Mg5In6Al (001) surface (Immm, #71), 13.6 Å thick layer; BEEF-vdW; electronic density of states near the Fermi level (within about 0.2 eV) 0.430 states/eV per atom
FeCo2 (001) surface (C2/m, #12), 7.9 Å thick layer; SOGGA; electronic density of states near the Fermi level (within about 0.2 eV) 1.070 states/eV per atom; spin polarization near EF -67.42 %; maximum spin magnetic moment on a single atom 2.621 μ_B
Ir2Pt (Cmcm, #63); HSE06 hybrid DFT; electronic density of states near the Fermi level (within about 0.2 eV) 0.856 states/eV per atom
NbWMo, (110) film, about 8 Å thick ({10-10} on the underlying hexagonal axes), with Al for the outermost W; r2SCAN meta-GGA; electronic density of states near the Fermi level (within about 0.2 eV) 0.806 states/eV per atom
AgAl3 (110) surface (P4/nmm, #129), 10.2 Å thick layer; mBEEF; electronic density of states near the Fermi level (within about 0.2 eV) 0.421 states/eV per atom
L21 ScCu2Ga (110) surface, 8.6 Å thick layer; WC; electronic density of states near the Fermi level (within about 0.2 eV) 0.551 states/eV per atom
Mg4PdZn2, (0001)-cut slab, around 7 Å in thickness, indices relative to the ordered structure's axes, outermost Mg exchanged for Cd; r2SCAN meta-GGA; electronic density of states near the Fermi level (within about 0.2 eV) 0.382 states/eV per atom
Fe5Co6Si (001) surface (Immm, #71), 11.8 Å thick layer; r2SCAN meta-GGA; electronic density of states near the Fermi level (within about 0.2 eV) 0.437 states/eV per atom; spin polarization near EF -17.22 %; maximum spin magnetic moment on a single atom 3.199 μ_B
Au4InGa2 (R-3m, #166); HISS; electronic density of states near the Fermi level (within about 0.2 eV) 0.323 states/eV per atom
Mn2Fe2Co3 (100) surface (Imm2, #44), 3.6 Å thick layer; r2SCAN meta-GGA; electronic density of states near the Fermi level (within about 0.2 eV) 0.742 states/eV per atom; spin polarization near EF -53.83 %; maximum spin magnetic moment on a single atom 3.841 μ_B
CaHgSn (10-10) surface (P63mc, #186), 8.3 Å thick layer; HSE06 hybrid DFT; electronic density of states near the Fermi level (within about 0.2 eV) 0.421 states/eV per atom
FeZn2 (I41/amd), (001) surface, 10.9 Å film; DFT (PBEsol); electronic density of states near the Fermi level (within about 0.2 eV) 0.642 states/eV per atom; spin polarization near EF -47.76 %; maximum spin magnetic moment on a single atom 2.316 μ_B
HfPd2Au6, (100)-cut slab, around 12 Å in thickness, indices relative to the ordered structure's axes, outermost Au exchanged for Hg; HSEsol; electronic density of states near the Fermi level (within about 0.2 eV) 0.301 states/eV per atom
Ca2PtP (010) surface (Amm2, #38), 6.4 Å thick layer; DFT-LDA; electronic density of states near the Fermi level (within about 0.2 eV) 0.597 states/eV per atom
MoRuAl (I4mm), (110) surface, 4.2 Å film; DFT (PBEsol); electronic density of states near the Fermi level (within about 0.2 eV) 0.840 states/eV per atom
Ti6Ni2N (100) surface (C2/m, #12), 5.0 Å thick layer; DFT-LDA; electronic density of states near the Fermi level (within about 0.2 eV) 1.547 states/eV per atom